DFT results

Within DFT (r2SCAN), Y2PdAl in Fm-3m is found to have an average Bader volume of Y of 16.6 Å³, an average Bader volume of Pd of 29.5 Å³ and an average Bader volume of Al of 28.7 Å³.